Simulation summary

A Ga atom (bonded to 4 O; 3.72 Å from the defect) at an O vacancy (charge 0; the missing O was bonded to 1 Ga and 3 Zn; nearest metals Ga at 1.5 Å, Zn at 1.5 Å, Zn at 2.6 Å, Zn at 2.7 Å and Ga at 3.6 Å) in amorphous-phase InGaZnO4 was studied in LAK on r2SCAN geometries (remark: such values missed their lab check; a learned potential made the glass), where its quadrupole coupling C_Q of ⁷¹Ga equals 8.7 MHz.